Simulation summary

formula	system	method	remark	vertical emission energy for radiative capture of an electron by the defect in charge state -2 [eV]	E_opt (vertical), electron photoionization to the conduction band from charge -3 [eV]
monoclinic HfO2	substitutional copper impurity at the hafnium site (Cu_Hf), net magnetization 1 μB (q = -2), 0 μB (q = -3)	DFT (r2SCAN)	such energies were too low in their lab check	0.15	2.13